germanium (Ge) by a calculation of effective masses (r2SCAN on HSE06's structure, without spin-orbit coupling) => energy of the lowest opposite-spin conduction state above the conduction band minimum 0.00 eV, vertical energy gap from the conduction band edge to the next band up 2.40 eV, minimum energy spacing between the highest and second-highest valence bands near the band edge 0.00 eV, hole effective mass in the lightest direction 0.22 m₀, maximum eigenvalue of the hole effective-mass tensor 0.22 m₀, abs(Ev↑ − Ev↓) 0.00 eV [expt.: hole mass 0.3 m_e (diamond, 300 K)]
MgHg2CdSe4 [I-42m] by a calculation of effective masses (r2SCAN on HSE06's structure, without spin-orbit coupling) => energy of the lowest opposite-spin conduction state above the conduction band minimum 0.00 eV, vertical energy gap from the conduction band edge to the next band up 2.98 eV, minimum energy spacing between the highest and second-highest valence bands near the band edge 0.00 eV, hole effective mass in the lightest direction 0.76 m₀, maximum eigenvalue of the hole effective-mass tensor 0.84 m₀, abs(Ev↑ − Ev↓) 0.00 eV
cristobalite-like germanium diselenide [I-42d] by a calculation of effective masses (r2SCAN on HSE06+D3's structure, without spin-orbit coupling) => energy of the lowest opposite-spin conduction state above the conduction band minimum 0.00 eV, vertical energy gap from the conduction band edge to the next band up 0.00 eV, minimum energy spacing between the highest and second-highest valence bands near the band edge 0.22 eV, hole effective mass in the lightest direction 0.47 m₀, maximum eigenvalue of the hole effective-mass tensor 0.83 m₀, abs(Ev↑ − Ev↓) 0.00 eV
tetragonal strontium bismuth tantalate by a calculation of effective masses (r2SCAN on HSE06's structure, without spin-orbit coupling) => energy of the lowest opposite-spin conduction state above the conduction band minimum 0.00 eV, vertical energy gap from the conduction band edge to the next band up 0.12 eV, minimum energy spacing between the highest and second-highest valence bands near the band edge 0.00 eV, hole effective mass in the lightest direction 3.05 m₀, maximum eigenvalue of the hole effective-mass tensor 10.73 m₀, abs(Ev↑ − Ev↓) 0.00 eV
indium(II) chloride (InCl2) [Pnna] by a calculation of effective masses (r2SCAN on HSE06's structure, without spin-orbit coupling) => energy of the lowest opposite-spin conduction state above the conduction band minimum 0.00 eV, vertical energy gap from the conduction band edge to the next band up 0.21 eV, minimum energy spacing between the highest and second-highest valence bands near the band edge 0.00 eV, hole effective mass in the lightest direction 2.25 m₀, maximum eigenvalue of the hole effective-mass tensor 39.28 m₀, abs(Ev↑ − Ev↓) 0.00 eV
MgSnP2 [I-42d] by a calculation of effective masses (r2SCAN on HSE06's structure, without spin-orbit coupling) => energy of the lowest opposite-spin conduction state above the conduction band minimum 0.00 eV, vertical energy gap from the conduction band edge to the next band up 0.18 eV, minimum energy spacing between the highest and second-highest valence bands near the band edge 0.01 eV, hole effective mass in the lightest direction 0.56 m₀, maximum eigenvalue of the hole effective-mass tensor 0.66 m₀, abs(Ev↑ − Ev↓) 0.00 eV
cubic boron arsenide [F-43m] by a calculation of effective masses (r2SCAN on HSE06's structure, without spin-orbit coupling) => energy of the lowest opposite-spin conduction state above the conduction band minimum 0.00 eV, vertical energy gap from the conduction band edge to the next band up 1.18 eV, minimum energy spacing between the highest and second-highest valence bands near the band edge 0.00 eV, hole effective mass in the lightest direction 0.28 m₀, maximum eigenvalue of the hole effective-mass tensor 0.28 m₀, abs(Ev↑ − Ev↓) 0.00 eV
MoSb14O24 [P1] by a calculation of effective masses (r2SCAN on HSE06's structure, without spin-orbit coupling) => energy of the lowest opposite-spin conduction state above the conduction band minimum 0.00 eV, vertical energy gap from the conduction band edge to the next band up 0.25 eV, minimum energy spacing between the highest and second-highest valence bands near the band edge 0.04 eV, hole effective mass in the lightest direction 16.12 m₀, abs(Ev↑ − Ev↓) 0.00 eV, energy separation between the highest and second-highest valence bands at the VBM k-point 0.10 eV
MgGa2SnN4 [I-42m] by a calculation of effective masses (r2SCAN on HSE06's structure, without spin-orbit coupling) => energy of the lowest opposite-spin conduction state above the conduction band minimum 0.00 eV, vertical energy gap from the conduction band edge to the next band up 1.97 eV, minimum energy spacing between the highest and second-highest valence bands near the band edge 0.00 eV, hole effective mass in the lightest direction 1.14 m₀, maximum eigenvalue of the hole effective-mass tensor 1.17 m₀, abs(Ev↑ − Ev↓) 0.00 eV
ordered Mg0.25Zn0.75Te [I-42m] by a calculation of effective masses (r2SCAN on HSE06's structure, without spin-orbit coupling) => energy of the lowest opposite-spin conduction state above the conduction band minimum 0.00 eV, vertical energy gap from the conduction band edge to the next band up 0.90 eV, minimum energy spacing between the highest and second-highest valence bands near the band edge 0.00 eV, hole effective mass in the lightest direction 0.62 m₀, maximum eigenvalue of the hole effective-mass tensor 0.62 m₀, abs(Ev↑ − Ev↓) 0.00 eV
Ti3GeO8 [C222] by a calculation of effective masses (r2SCAN on HSE06's structure, without spin-orbit coupling) => energy of the lowest opposite-spin conduction state above the conduction band minimum 0.00 eV, vertical energy gap from the conduction band edge to the next band up 0.47 eV, minimum energy spacing between the highest and second-highest valence bands near the band edge 0.08 eV, hole effective mass in the lightest direction 2.94 m₀, maximum eigenvalue of the hole effective-mass tensor 3.49 m₀, abs(Ev↑ − Ev↓) 0.00 eV
InAl3N4 [Cm] by a calculation of effective masses (r2SCAN on HSE06's structure, without spin-orbit coupling) => energy of the lowest opposite-spin conduction state above the conduction band minimum 0.00 eV, vertical energy gap from the conduction band edge to the next band up 2.18 eV, minimum energy spacing between the highest and second-highest valence bands near the band edge 0.14 eV, hole effective mass in the lightest direction 0.62 m₀, maximum eigenvalue of the hole effective-mass tensor 40.51 m₀, abs(Ev↑ − Ev↓) 0.00 eV
PbB2Se4 [I422] by a calculation of effective masses (r2SCAN on HSE06's structure, without spin-orbit coupling) => energy of the lowest opposite-spin conduction state above the conduction band minimum 0.00 eV, vertical energy gap from the conduction band edge to the next band up 0.55 eV, minimum energy spacing between the highest and second-highest valence bands near the band edge 0.29 eV, hole effective mass in the lightest direction 0.45 m₀, maximum eigenvalue of the hole effective-mass tensor 0.76 m₀, abs(Ev↑ − Ev↓) 0.00 eV
Tl4SiS4 [Cc] by a calculation of effective masses (r2SCAN on HSE06's structure, without spin-orbit coupling) => energy of the lowest opposite-spin conduction state above the conduction band minimum 0.00 eV, vertical energy gap from the conduction band edge to the next band up 0.05 eV, minimum energy spacing between the highest and second-highest valence bands near the band edge 0.23 eV, hole effective mass in the lightest direction 0.71 m₀, maximum eigenvalue of the hole effective-mass tensor 2.56 m₀, abs(Ev↑ − Ev↓) 0.00 eV
TaSbO4 [Pnna] by a calculation of effective masses (r2SCAN on HSE06's structure, without spin-orbit coupling) => energy of the lowest opposite-spin conduction state above the conduction band minimum 0.00 eV, vertical energy gap from the conduction band edge to the next band up 0.01 eV, minimum energy spacing between the highest and second-highest valence bands near the band edge 0.00 eV, hole effective mass in the lightest direction 2.89 m₀, maximum eigenvalue of the hole effective-mass tensor 3.26 m₀, abs(Ev↑ − Ev↓) 0.00 eV
K2Nb3Cl9 [C2/m] by a calculation of effective masses (r2SCAN on HSE06's structure, without spin-orbit coupling) => energy of the lowest opposite-spin conduction state above the conduction band minimum 0.00 eV, vertical energy gap from the conduction band edge to the next band up 0.04 eV, minimum energy spacing between the highest and second-highest valence bands near the band edge 0.87 eV, hole effective mass in the lightest direction 10.00 m₀, maximum eigenvalue of the hole effective-mass tensor 20.17 m₀, abs(Ev↑ − Ev↓) 0.00 eV